At the HSE06 level, the Zn_{Si}–Crᵢ pair in silicon (charge 0, spin 2, about Cs symmetry, nucleus: Si with 3 Si at 2.34 to 2.36 Å, 1 Zn at 2.53 Å and 1 Cr at 2.61 Å, 2.61 Å from the atom with the most spin, mean of 2 alike) shows a local spin population from Voronoi analysis of -0.049 electrons, a spin-up minus spin-down s occupation in the atom's PAW sphere of -0.010 electrons, a net p-electron spin within the atom's projector augmented-wave sphere of -0.031 electrons and a d contribution to the site's PAW-sphere spin magnetisation of 0.003 electrons.

According to ωB97M-V//ωB97X-D3(BJ), the reactant complex of the gas-phase reaction Mo(MeCp)(CO)(NO) + SiH(OSiH3)3 → MoH(Si(OSiH3)3)(MeCp)(CO)(NO) (singlet; second reactant: a molecular model of a hydride; surface modeled: silica) (remark: not checked against measurements) has an enthalpy relative to the separated reactants at 298 K of -162.4 kJ mol⁻¹.

According to ωB97M-V with measured sublimation enthalpies, the reaction Ir(cod)Cp(g) + 33/2 O2(g) → Ir(s) + 13 CO2(g) + 3/2 H2(g) + 7 H2O(g) (cod: 1,5-cyclooctadiene) (remark: this method missed its lab check) has a 298 K reaction enthalpy of -71.11 eV.

According to harmonic transition-state theory on r2SCAN+rVV10//rev-vdW-DF2, the reaction Al(C2H5)(Cp)* → Al(C2H5)* + (Cp)* on Al/Ir-terminated IrAl(110) (remark: the same calculation in rev-vdW-DF2 missed its lab check on barriers; an adsorbate's ring lies on the surface, and has nearly left its metal; the barrier may be too low, as DFT didn't follow the whole path) has a 200 °C forward rate constant, log10(k/s⁻¹) of -1.5, a 300 °C forward rate constant, log10(k/s⁻¹) of 1.1 and a 400 °C forward rate constant, log10(k/s⁻¹) of 3.0.

According to HSE06, Ge on Hf's site in HfZrO4 in Pc (net spin 1 μB at charge -1 and 0 μB at charge -2) (remark: one charge is never the lowest (negative U); such energies were too low in their lab check) has a vertical luminescence energy for conduction-band electron capture, initial defect charge -1 of 0.76 eV and a vertical photoionisation energy for electron release from charge state -2 of 3.30 eV.

According to RPBE//rev-vdW-DF2, the reaction Si2H6* → SiH3SiH2* + H* on Si-terminated NbSi2(10-12) precovered with 7.8 CH3O per nm² (1.53 nm² cell) (remark: not checked against measurements; the surface itself rearranges; an adsorbed state may be short-lived; it may split as it lands) has a ΔE_rxn (species adsorbed separately) of 1.72 eV.

According to r2SCAN, the S_{O}–Zr_{Si} pair in alpha-quartz silica in P3₂21 (net spin 1 μB at charge +3 and 0 μB at charge +2, in a metastable form at charge +2) (remark: it has rearranged away from the named sites; an unsure charge correction) has a total mass-weighted distortion ΔQ (+3/+2) of 9.77 amu^½ Å and a maximum atomic displacement between charge states +3 and +2 of 0.70 Å.

According to r2SCAN, an extra W atom in amorphous Zr2Al2O7 (charge +5, mean over cells) (remark: a learned potential made the glass; a saddle is unconfirmed) has a Bader charge of W at the transition state of migration of 2.74 e, a N↑ − N↓ at the saddle point of migration of 1 Bohr magnetons, a minimum W–neighbour separation at the saddle point of the migration path of 1.81 Å and a saddle-point strain energy of the amorphous network during migration of 19.35 eV.